Computed values

Crystal; Symmetry; Functional; Y 4d electron count per atom (filled states); C 2p electron count per atom (filled states); Band center ε_2p − E_F of occupied C states [eV]; Se 4p electron count per atom (filled states); Band center ε_4p − E_F of occupied Se states [eV]
Y4C2Se; R-3m; r2SCAN+rVV10; 1.8; 3.4; -1.93; 4.6; -4.08